Simulation summary

At the DFT-r2SCAN level, an Au-on-Al substitution (Au_Al) in cubic ordered Ga0.25Al0.75P in P-43m (alloy with ordered site occupancies) shows a nearest-neighbour Au–P distance, charge state +1 of 2.44 angstrom, an off-center distance of the Au dopant, charge state +1 of 0.01 angstrom, a nearest-neighbour Au–P distance, charge state -1 of 2.42 angstrom, an off-center distance of the Au dopant, charge state -1 of 0.02 angstrom, a nearest-neighbour Au–P distance, charge state -2 of 2.42 angstrom and an off-center distance of the Au dopant, charge state -2 of 0.01 angstrom. According to optB88-vdW on rev-vdW-DF2 geometries, an ordered monolayer of the carboxylic acid C7H6O2 (R-COOH → RCOO* + H*, R = phenyl, H* on a surface anion) on bare wurtzite ZnO(10-10) (2.39 molecules per nm², 2 per cell) (remark: this kind of calculation missed its lab check; such changes were mostly too negative) has a ΔΦ (vacuum level shift, no band bending) of -0.81 eV. According to DFT-HSE06, the vacancy–P complex (V_Zn–P_Te) in sphalerite ZnTe (ground-state structure at each charge state q) (remark: the pair may not be bound; not checked against measurements) has a (-1/-2) charge transition level above the VBM at -1.5% hydrostatic volume change of 0.655 eV, a (-1/-2) charge transition level above the VBM at +1.5% hydrostatic volume change of 0.776 eV, a (-1/-2) transition level above the valence band maximum under -2% biaxial (001) in-plane strain, for the lowest-energy orientation of 0.739 eV, a (-1/-2) transition level above the valence band maximum under +2% biaxial (001) in-plane strain, for the lowest-energy orientation of 0.767 eV, a (-1/-2) charge transition level above the VBM at -1% strain under uniaxial stress along [110], most favorable defect orientation of 0.709 eV and a (-1/-2) charge transition level above the VBM at +1% strain under uniaxial stress along [110], most favorable defect orientation of 0.739 eV. According to HSE06 on r2SCAN geometries, an O atom (bonded to 1 In, 1 Ga and 1 Zn; 3.16 Å from the defect) at interstitial H (charge -1; as H on metal; nearest metals Zn at 1.6 Å, Zn at 1.8 Å, Zn at 2.9 Å, In at 3.3 Å and Ga at 3.5 Å) in amorphous InGaZnO_x (In/Ga/Zn molar ratio 1/2/1) (remark: such values missed their lab check; a learned potential made the glass; usually not the lowest form at this charge; includes a lasting rearrangement of the glass) has a ¹⁷O C_Q of 5.69 MHz. According to r2SCAN with HSE06 band edges, Cr on Mg's site in MgZnO2 in Pmc21 (an ordered alloy) (remark: a further charge may be stable; this method missed its lab check) has a lowest stable charge state of 0.00 e. At the DFT-r2SCAN level, an interstitial vanadium atom in tetragonal Nb4N3 in I4/mmm shows a Bader charge on V of 0.51 e, an atomic magnetic moment of vanadium of 0 Bohr magnetons, an Ω_rel of 13.9 Å³, a minimum V-N distance of 2.17 angstrom and a minimum V-Nb distance of 2.25 angstrom. According to LAK on r2SCAN geometries, an O atom (bonded to 2 In, 1 Ga and 1 Zn; 3.19 Å from the defect) at interstitial H (charge -1; as H on metal; nearest metals In at 1.8 Å, In at 2.0 Å, Ga at 3.2 Å, Zn at 3.3 Å and Ga at 3.5 Å) in amorphous In-Ga-Zn oxide (In:Ga:Zn = 3:1:1) (remark: such values missed their lab check; a learned potential made the glass; usually not the lowest form at this charge) has a ¹⁷O C_Q of -2.36 MHz. According to transition-state theory on RPBE//r2SCAN+rVV10, the reaction O-H* + O-Y(MeCp)2* → (O)2Y(MeCp)* + MeCpH (later ligand exchange; following O-H* + Y(MeCp)3 → O-Y(MeCp)2* + MeCpH; the grafted Y is bonded to one O and one OH of the surface) on amorphous SiO2 with 4.1 OH per nm² (1.45 nm² cell) (remark: r2SCAN+rVV10 missed its lab check on barriers; one patch of a glass that a learned potential made; the products lie above the transition state; this method's largest rise lies between other states) has a decimal logarithm of the barrier-crossing rate constant in s⁻¹ from the initial state at 100 °C of 3.0, a decimal logarithm of the barrier-crossing rate constant in s⁻¹ from the initial state at 200 °C of 4.9, a decimal logarithm of the barrier-crossing rate constant in s⁻¹ from the initial state at 300 °C of 6.2 and a decimal logarithm of the barrier-crossing rate constant in s⁻¹ from the initial state at 400 °C of 7.1. According to rev-vdW-DF2//r2SCAN+rVV10, the reaction NH3 → NH2* + H* (dissociative adsorption) on bare TiN(100) (1.16 nm² cell) (remark: not checked against measurements; its electronic state is in doubt) has an adsorption energy before reaction, E(adsorbed) − E(separated) of -0.86 eV, an energy of the product relative to the separated reactants of 0.15 eV and an energy change from the separated reactants to the product, at the best site located of -0.10 eV. At the DFT-PBEsol level, Ga at the coincidence interface of Cu(111) with N-terminated TiN(111) (one solute atom per 0.66 nm², matched at 4:3 surface cells, rotated by 30°, TiN strained by -2.4% and -2.4%) (remark: not checked against measurements; an idealized interface, with no sites tried inside the TiN) shows a lowest segregation energy, referenced to a substitutional site in bulk Cu (negative values favour segregation) of 0.00 eV. At the r2SCAN ΔSCF on r2SCAN+rVV10 geometries level, a C atom (in a molecule with no bond to the surface; bonded to 2 H, O and C; one of 4 alike) of intact adsorbed Si(OEt)4 on hydroxylated α-Al2O3(0001), with 15.3 bridging OH per nm² (coverage 0.73 per nm²) (remark: its lab check passed, but had no case like this) shows a BE(C 1s) relative to E_vac of the surface prior to adsorption (single-line experimental calibration) of 291.15 eV. At the binary-encounter-Bethe (BEB) theory on Hartree-Fock orbitals with an ωB97M-V threshold level, gaseous SnOI2 (name: diiodooxotin) (remark: not checked against measurements) shows a Maxwellian-averaged ionization rate coefficient at an electron temperature of 2 eV of 4.9e-16 m³/s.